Computed values

PET-MAD-S 1.6 (machine-learned potential) predicts that O4 Se1 Sr1 (space group #88) (-0.75% (001) biaxial strain) has an energy relative to the unstrained cell of 0.757 meV/atom and a mean in-plane stress, positive in tension of -1.195 GPa.

PBEsol predicts that γ-WO3 ([100] axis strained uniaxially by -3%) has an energy relative to the unstrained cell of 0.907 meV/atom and a uniaxial stress, positive in tension of -0.888 GPa.

r2SCAN+SOC gives wolframite-type ScNbO4 (space group P2/c) (-2% uniaxial strain along [001]) an energy relative to the unstrained cell of 3.187 meV/atom and a uniaxial stress, positive in tension of -4.349 GPa.

r2SCAN gives Li1 Na3 O4 Sr2 (space group #8) (+2% (100) biaxial strain) an energy relative to the unstrained cell of 4.483 meV/atom and a mean in-plane stress, positive in tension of 2.383 GPa.

optPBE-vdW gives Al2 In3 P3 Sb2 (space group #160) (strained +2.25% in shear between [11-20] and [0001]) an energy relative to the unstrained cell of 1.031 meV/atom and a shear stress of 0.524 GPa.

rVV10 predicts that rhombohedral Bi2Te3 ([1-100] axis strained uniaxially by -2.4%) has an energy relative to the unstrained cell of 2.898 meV/atom and a uniaxial stress, positive in tension of -1.060 GPa.

LDA predicts that Sc2S3 (space group R-3c) (+0.8% biaxial strain in the (11-20) plane) has an energy relative to the unstrained cell of 1.000 meV/atom and a mean in-plane stress, positive in tension of 0.991 GPa.

SevenNet-0 (machine-learned potential) gives Mg6TiO8 (space group Fm-3m) (+1.5% uniaxial strain along [001], other dimensions held) an energy relative to the unstrained cell of 1.398 meV/atom and a uniaxial stress, positive in tension of 2.806 GPa.